DFT results

With a mean-field microkinetic model on optB88-vdW//rev-vdW-DF2 (worse than guessing on published processes), we obtain for thermal ALD of PtSi on Si-terminated PtSi(011) (axes b < a < c) from Pt(CH3)2(cod), then SiH2I2 (doses: 10 Pa for 2 s then 100 Pa for 10 s, with 5 s purges, cod: 1,5-cyclooctadiene) (remark: this model missed its lab check; growth from the precursor alone may be false; the model has no sink for the precursor's carbon, so any that stays limits growth; some by-products' volatility is assumed; saturation is unsure, as dense layers rebuild the surface; no growth of PtSi, with solid C favoured; that may be false, as this functional puts deposition too far uphill) a net growth per cycle of platinum at a deposition temperature of 200 °C of 0.00 atoms/nm², a net growth per cycle of silicon at a deposition temperature of 200 °C of 0.00 atoms/nm², a net growth per cycle of platinum at a deposition temperature of 300 °C of 0.00 atoms/nm² and a net growth per cycle of silicon at a deposition temperature of 300 °C of 0.00 atoms/nm².